Crystal; Space group; System; Method; Remark; ΔE_f [eV per atom]; lab value
NbSiC2; P63mc; -; PBE; doubtful: it includes the strain energy of another functional's geometry; 0.1; -
TlGa3Ge4Te4; Cm; -; PBE+D3(BJ); -; -0.1; -
Mg5S4Te; R-3m; -; PBE; doubtful: it includes the strain energy of another functional's geometry; -1.2; -
monoclinic sodium carbonate; -; -; r2SCAN+D3(BJ); doubtful: it includes the strain energy of another functional's geometry; -1.9; formation enthalpy = -1130 kJ/mol (298 K)
Cs2AgInCl4F2; I4/mmm; -; PET-MAD-S 1.6 (machine-learned potential); -; -2.0; -
B2CTe; P3m1; freestanding sheet, 1 layer thick; rev-vdW-DF2; -; 0.9; -
popovite (Cu5As2O10); -; -; r2SCAN; doubtful; -1.0; -
NbCoNiSi2; I-4m2; -; PBEsol; -; -0.6; -